Calculated properties

## Mo2V2Se7Te [Cm]
DFT-LDA results
near-Fermi-level density of states (DOS, window half-width ≈ 0.4 eV): 0.315 states/eV per atom
spin polarisation of the electronic states near the Fermi level: -14.93 %
maximum atom-resolved spin moment: 1.101 μ_B

## Zn25Cd2 [C2/m], two solute atoms near each other
r2SCAN+D3(BJ)+SOC results
near-Fermi-level density of states (DOS, window half-width ≈ 0.4 eV): 0.195 states/eV per atom

## SrAu2Ga [P6_3/mmc]
DFT (PBEsol) results
near-Fermi-level density of states (DOS, window half-width ≈ 0.2 eV): 0.468 states/eV per atom
modulus of rigidity (Hill average): 26.00 GPa
Young's modulus (Voigt–Reuss–Hill average): 68.12 GPa
elastic stiffness coefficient c11: 122.5 GPa
elastic stiffness coefficient c12: 67.13 GPa
elastic stiffness coefficient c13: 36.22 GPa

## Fe5Al2 [R-3m], neutral interstitial C atom (C_i), 28-atom supercell
DFT (PBEsol) results
near-Fermi-level density of states (DOS, window half-width ≈ 0.4 eV): 0.732 states/eV per atom
spin polarisation of the electronic states near the Fermi level: -14.62 %
M_tot per cell: 37.63 μ_B
maximum atom-resolved spin moment: 2.403 μ_B

## marcasite-type RuN2(0 0 1), 5.3 Å slab
HSE06 hybrid DFT results
remark: doubtful
calculated band gap: 0.38 eV

## Y2Cu4AlGa3 [Amm2]
DFT (PBEsol) results
near-Fermi-level density of states (DOS, window half-width ≈ 0.4 eV): 0.445 states/eV per atom
alloy formation enthalpy from the I4/mmm parent compounds YCu2Ga2 and YCu2Al2: -6.715 meV/atom

## TiVRh2 [P4/mmm]
r2SCAN meta-GGA results
near-Fermi-level density of states (DOS, window half-width ≈ 0.4 eV): 1.223 states/eV per atom
alloy formation enthalpy from the P4/mmm parent compounds TiRh and VRh: 49.23 meV/atom

## Sr4Bi2O [P2_1/m]
r2SCAN meta-GGA results
unit-cell edge length a: 7.067 Å
lattice constant b: 7.401 Å
c lattice constant: 9.900 Å

## Ta2AlC(11-20) [R3m], 4.6 Å slab
HSE06 hybrid DFT results
E_vac − E_F: 3.83 eV

## SnGeSi(0 1 0) [Imma], film thickness: 8.4 Å, termination: H
HSE06 hybrid DFT results
calculated E_g (direct): 0.798 eV

## FeSeS(0 1 0) [P2_1/c], 11.0 Å slab
DFT (PBEsol) results
electron affinity: 4.94 eV

## L12 FePt3, Li substitutional on Pt (Li_Pt), substituted fraction x = 1/24
r2SCAN meta-GGA results
remark: not the ground state
near-Fermi-level density of states (DOS, window half-width ≈ 0.4 eV): 0.720 states/eV per atom
spin polarisation of the electronic states near the Fermi level: -33.25 %
M_tot per cell: 36.62 μ_B
maximum atom-resolved spin moment: 3.565 μ_B

## Sr2SnSe4 [Ama2]
HSE06 hybrid DFT results
calculated largest E_g near the Fermi energy: 2.851 eV
calculated HOMO-LUMO gap: 2.851 eV

## HfNiGe2 [P4/nmm]
MACE-MPA-0 (machine-learned potential) results
elastic stiffness coefficient c44: 87.33 GPa
Poisson's ratio (Hill): 0.263
longitudinal wave speed c_L in a polycrystal: 4.676 km s⁻¹
isotropic aggregate V_S: 2.651 km s⁻¹
Debye temperature Θ_D from the average sound velocity: 347.6 K

## Pd2Te3(10-10) [P-3m1], 14.2 Å slab
r2SCAN meta-GGA results
E_surf: 0.39 J/m^2

## Pt4S4Se3Te [P3m1], neutral S vacancy (V_S) (site 4 of 4), 36 atoms per supercell, pure elements as reference
rVV10 results
formation energy: 1.83 eV

## Zn5Se2Te3 [Imm2]
DFT (PBEsol) results
remark: without LO-TO splitting
highest optical phonon frequency at Γ: 215 cm⁻¹

## KLaSiSe4 [P21], neutral K vacancy, 28-atom cell, from the pure elements
DFT (PBEsol) results
formation energy: 3.45 eV

## Ti2NbRuAl4 [Pmmm], W substituting for Nb, 1 in 4
r2SCAN meta-GGA results
unit-cell edge length a: 3.957 Å
lattice constant b: 3.952 Å
c lattice constant: 7.858 Å
⟨d_NN⟩ (dopant site, 12-fold coordination): 2.811 Å
per-atom volume change ΔV/V_0: -0.796 %

## Mn2Fe4Pt3Ni3 [P4mm]
MACE-MPA-0 (machine-learned potential) results
E_f: -0.13 eV/atom

## Cu3AsS4 [P-43m], neutral S vacancy (V_S), 32 atoms per supercell, pure elements as reference
r2SCAN meta-GGA results
formation energy: 0.97 eV

## Au5Cu4Ge [P4/mmm], (110) surface, 4.4 Å film
HSE06 hybrid DFT results
calculated band gap: 0.00 eV

## Ti8In2C3N3 [P-3m1], Al substitutional on In (Al_In), x_Al = 12.5%
v2-sregTM results
near-Fermi-level density of states (DOS, window half-width ≈ 0.4 eV): 0.339 states/eV per atom

## La2FeIr4Ge3 [P-4m2], neutral Ar interstitial, 30-atom cell
r2SCAN meta-GGA results
remark: not the ground state
near-Fermi-level density of states (DOS, window half-width ≈ 0.4 eV): 0.469 states/eV per atom
spin polarisation of the electronic states near the Fermi level: -14.24 %
M_tot per cell: 8.987 μ_B
maximum atom-resolved spin moment: 3.170 μ_B